First-principles data

When ordered CsCd₀.₅Mg₀.₅IBr₂ (space group I4/mmm, No. 139) is calculated with MACE-MPA-0+D3(BJ) (machine-learned potential) (remark: without LO-TO splitting), the highest phonon wavenumber at q = 0 (without LO–TO splitting) is 200 1/cm.
When Nb1 Pt1 Rh1 Zn1 (space group I-4m2, No. 119) is calculated with PBEsol, the intrinsic resistivity at 300 K is 25 μΩ·cm.
We ran PET-MAD-S 1.6+D3(BJ) (machine-learned potential) on Ge1 Li2 Se3 (space group Imm2, No. 44) (-1% biaxial strain parallel to (001)) and found that its lowest q = 0 optical phonon frequency ν_opt (minus sign if imaginary) is 47.77 1/cm.
When MnCoPtAl (space group F-43m) is calculated with PBEsol+SOC, the near-Fermi-level density of states (DOS, window half-width ≈ 0.2 eV) is 0.255 states/eV per atom, the maximum site-projected spin moment is 3.376 μB and the largest orbital moment magnitude on any atom is 0.042 μB.